We ran DD-RSH-CAM on a fluorine substitutional on selenium (FSe) in sphalerite zinc selenide and found that its distance from the F atom to its nearest neighbour, Zn (charge +1) is 2.00 Å, its displacement of the F atom from the lattice site (charge +1) is 0.61 Å, its distance from the F atom to its nearest neighbour, Zn (charge -1) is 1.94 Å and its displacement of the F atom from the lattice site (charge -1) is 1.15 Å. When the fluorine interstitial (F_i) in zinc blende ZnTe is calculated with DFT-HSE06, the distance from the F atom to its nearest neighbour, Zn (charge +1) is 2.01 Å.